Calculated properties

Calculations on LaCo₂Ge₂ (space group I4/mmm) with r²SCAN yield a largest atomic magnetic moment of 1.15 Bohr magnetons, a magnetization of 0.00 T, a magnitude of the spin polarization at the Fermi level of 0.00 % and an energy gain of the FM state over the most stable alternative spin configuration of -25 meV per magnetic atom.
Calculations on orthorhombic CrVO₄ (space group Cmcm) with HSE06 yield a largest atomic magnetic moment of 2.42 Bohr magnetons, a magnetization of 0.00 T and an energy gain of the FM state over the most stable alternative spin configuration of -9 meV per magnetic atom. When CrVO4 (Cmcm) is measured, the ordered moment is 2.1 μB (for Cr, 4.2 K).
With r2SCAN+U, we obtain for SrV₃O₇ (space group Pmmn) a largest atomic magnetic moment of 0.71 Bohr magnetons, a magnetization of 0.00 T and an energy gain of the FM state over the most stable alternative spin configuration of -3 meV per magnetic atom.
Calculations on Ca₂CoIrO₆ (space group P2₁/c) with r²SCAN yield a largest atomic magnetic moment of 2.64 Bohr magnetons, a magnetization of 0.00 T and an energy gain of the FM state over the most stable alternative spin configuration of -24 meV per magnetic atom.